First-principles data

MgCdPbHgSe4 (I-4, No. 82) | GGA-PBEsol (remark: doubtful: the cell and its end members may not have kept one structure) | ΔH_mix relative to MgCd2HgSe4 (I-42m) and MgPb2HgSe4 (I-42m): 4.102 meV/atom